## Be₃Co₁₃Mn₂Si₂ in I4/mmm, No. 139, transition: Curie
PBE force theorem results
Curie-Weiss temperature by the force theorem: 1120 K
magnon bandwidth by the force theorem: 802 meV
spin-wave stiffness by the force theorem: 589 meV Å²